Calculated properties

| Crystal | Space group | System | Method | Remark | Result |
|---|---|---|---|---|---|
| InGaSeTe | - | sheet, +1.2% biaxial strain in its plane | AM05 | doubtful | ionization potential 5.08 eV |
| NaBiTi2O6 | C2/m | +2% biaxial strain in the (100) plane | DFT (PBE) | - | mean electron effective mass 1.70 electron masses |
| YCl₃ (yttrium trichloride) | R3̄ | at 1 GPa | DFT-LDA | - | hole mass (harmonic mean over directions) 0.954 m_e |
| CaSn | Cmcm | -2% uniaxial strain along [001] | DFT (PBE) | - | volume 30.4 Å³ per atom |